Calculated properties

Within PET-MAD-S 1.6 (machine-learned potential), body-centered cubic Au (001) (5.0 Å film) is found to have a surface formation energy of 1.2 J m-2. As measured, Au (Fm-3m) has a mean surface energy of 1.4 J/m² (solid-vapor).

The (11-20) surface of Al2PSb in R3m (18.5 Å film) was studied in PET-OMAD-S+D3(BJ) (machine-learned potential), where its surface formation energy equals 0.9 J m-2.

Within EAM (force field), PtNiCu2 (010) in C2/m (7.9 Å film) is found to have a surface formation energy of 2.4 J m-2.

Within PBE, LaCuOTe (100) in P4/nmm (8.4 Å film) is found to have a surface formation energy of 0.5 J m-2.

The (010) surface of Pb6S5Se in C2/m (18.9 Å film) was studied in PBEsol, where its surface formation energy equals 0.5 J m-2.

MoSi2-type Hf2Cu (001) in I4/mmm (5.5 Å film) was studied in r²SCAN (remark: doubtful: it includes the strain energy of another functional's geometry), where its surface formation energy equals 2.7 J m-2.

Hf2TiCN2 (010) in Imm2 (6.8 Å film) was studied in PET-OMat-S (machine-learned potential), where its surface formation energy equals 1.3 J m-2.

Within LDA (VWN), the (111) surface of PdAl2 in Fm-3m (13.7 Å film) (remark: doubtful: it includes the strain energy of another functional's geometry) is found to have a surface formation energy of 1.3 J m-2.

Within LDA, the (010) surface of SnS in Pnma (8.0 Å film) (remark: doubtful: it includes the strain energy of another functional's geometry) is found to have a surface formation energy of 0.5 J m-2.

Within rev-vdW-DF2, the (110) surface of ZrTiGe2Si2 in F222 (4.4 Å film) (remark: doubtful: it includes the strain energy of another functional's geometry) is found to have a surface formation energy of 1.3 J m-2.

ZrGe (001) in Fm-3m (21.6 Å film) was studied in r²SCAN (remark: doubtful: it includes the strain energy of another functional's geometry), where its surface formation energy equals 1.0 J m-2.

Within PBE, WMo (100) in Cmmm (11.1 Å film) is found to have a surface formation energy of 3.6 J m-2.

The (110) surface of zinc-blende InP in F-43m (12.6 Å film) was studied in PBEsol+D3(BJ) (remark: doubtful: it includes the strain energy of another functional's geometry), where its surface formation energy equals 0.9 J m-2. In the lab, it shows a surface energy of 0.86 J/m² (single crystal, (110) face, indentation bend fracture).

Within vdW-DF-cx, Ga3As2Sb (11-20) in P3m1 (6.2 Å film) (remark: doubtful: it includes the strain energy of another functional's geometry) is found to have a surface formation energy of 0.7 J m-2.

The (100) surface of Sn3Si2CGe4 in Imm2 (6.0 Å film) was studied in PET-OMAD-S (machine-learned potential), where its surface formation energy equals 0.9 J m-2.

Ga4AlAs5 (100) in I-4 (4.5 Å film) was studied in PBE (remark: doubtful: it includes the strain energy of another functional's geometry), where its surface formation energy equals 1.0 J m-2.

Within PBE, TiAl2 (001) in I4_1/amd (6.0 Å film) is found to have a surface formation energy of 1.7 J m-2.

CoNiSnSi (110) in P4mm (4.5 Å film) was studied in PBEsol (remark: doubtful: it includes the strain energy of another functional's geometry), where its surface formation energy equals 1.0 J m-2.

Within PBEsol, LaNi2Si (11-20) in R-3m (8.0 Å film) is found to have a surface formation energy of 1.6 J m-2.

Within PBE, Pb2SnSeTe2 (100) in Imm2 (8.9 Å film) (remark: doubtful: it includes the strain energy of another functional's geometry) is found to have a surface formation energy of 0.2 J m-2.

Within MACE-MPA-0 (machine-learned potential), In2CO (11-20) in P3m1 (5.6 Å film) is found to have a surface formation energy of 0.9 J m-2.

HfTa2C3 (010) in Immm (9.0 Å film) was studied in MACE-MPA-0 (machine-learned potential), where its surface formation energy equals 2.0 J m-2.

Within PET-OMAD-S (machine-learned potential), HfTiSi2 (010) in P2_1/m (5.6 Å film) is found to have a surface formation energy of 2.0 J m-2.

Within PBE, Be2GaTi3 (10-10) in P-3m1 (7.3 Å film) (remark: doubtful: it includes the strain energy of another functional's geometry) is found to have a surface formation energy of 2.1 J m-2.